Simulation summary

When a single O vacancy in the near-interface region of an amorphous SiO2/(010)-oriented β-Ga2O3 structure (site with 3 Ga nearest neighbours, 5.3 Å into β-Ga2O3 from interface 1) is calculated with HSE06 (remark: one site in one model; shallow levels aren't counted), the lowest-formation-energy charge state, E_F at VBM of β-Ga2O3 is 2 e and the stable defect charge with Fermi energy at the conduction band bottom of β-Ga2O3 is 0.00 e. When the transition state for H penetration into the Pd(111) surface (H adlayer at 10.1 atoms nm⁻², 6 per cell, its weakest-bound atom between the most stable site no deeper than 2.15 Å and the most stable site 2.15–4.3 Å deep, other adatoms left on the surface) is calculated with rev-vdW-DF2, the magnitude of the largest host-atom displacement from all H in the simulation cell is 0.11 Å and the H-induced host strain energy (supercell total for all H atoms) is 0.25 eV. We ran DD-PBE0 on r2SCAN geometries on an interstitial Au in organosilicate glass (SiCOH) with CH2 making up a quarter of the inter-silicon bridges (averaged over the lowest-energy site in each cell) (remark: not checked against measurements; the glass is a bond-switching model) and found that its (0/−1) charge transition level above the VBM is 4.45 eV. When the N vacancy next to C incorporated on the N sublattice (VN–CN) in wurtzite aluminum nitride [P63mc, No. 186] (charge 0, Cs symmetry, atom: the defect's C, with 4 Al as neighbours) is calculated with HSE06 at r2SCAN's lattice, the highest local vibrational mode (LVM) frequency with only this atom allowed to move is 808 cm-1. We ran DD-PBE0 on HSE06 geometries on S incorporated on the C sublattice next to Mg incorporated on the Si sublattice (SC–MgSi) in 4H-silicon carbide (4H polytype, charge +1, spin 1/2, on the quasi-cubic site of C and the quasi-cubic site of Si, about C1 symmetry, nucleus: Si with 4 C at 1.85 to 1.89 Å, 1.85 Å from the atom with the most spin) (remark: the isotropic part lacks core polarization) and found that its A_iso(²⁹Si) is 26.2 MHz and its b(²⁹Si) (A∥ = a + 2b) is -1.44 MHz. We ran DD-r2SCAN on Al on Mg's site next to B on Mg's site in MgO [Fm-3m] (in its lowest form at each charge) (remark: not checked against measurements) and found that its (+2/+1) charge transition level above the VBM is 6.47 eV, its d(E_T − E_V)/dp, +2/+1 level is -12 meV/GPa and its ∂(E_CBM − ε(+2/+1))/∂P is 77 meV/GPa. When an O atom (bonded to 1 Ga and 2 Zn; 3.04 Å from the defect) at an O vacancy with one H 2.2 Å away (charge -1; as H on metal; the missing O was bonded to 1 In and 3 Zn; the metals nearest to the vacant site are Zn at 1.5 Å, In at 1.9 Å, Zn at 2.4 Å, Zn at 2.5 Å and Zn at 3.7 Å) in amorphous multicomponent oxide with In, Ga and Zn cations in a mole ratio of 2:1:2 is calculated with HSE06 on r2SCAN geometries (remark: such values missed their lab check; a learned potential made the glass; metals trap two of the electrons, and in HSE06 such forms are almost never as stable as charge +1), the ¹⁷O quadrupolar coupling constant C_Q is 4.86 MHz. When the reaction In (second layer) + Ge (top layer) → In (top layer) + Ge (second layer) (direct exchange between the top two layers; the two bonded atoms swap places directly, with no adatom or vacancy to help) on clean Ge(001)-(2×1) surface (cell cross-section 2.56 nm² parallel to the surface) is calculated with rev-vdW-DF2//r2SCAN+rVV10 (remark: not checked against measurements; the reference surface relaxed to a lower form), the energy barrier is 0.48 eV.